Within GGA-PBE, AlB2-type MgB2 in P6/mmm (at 10 GPa) is found to have an electronic density of states near the Fermi level (within about 0.2 eV) of 0.225 states/eV per atom and a ⟨v$_{F}$⟩ of 8.537 10⁵ m/s.
AlB2-type TaB$_{2}$ in #191 (-1% biaxial strain in the (11-20) plane) was studied in PET-MAD-S 1.6 (machine-learned potential), where its lowest Γ-point phonon frequency excluding acoustic modes (imaginary reported as negative) equals 419.0 1/cm.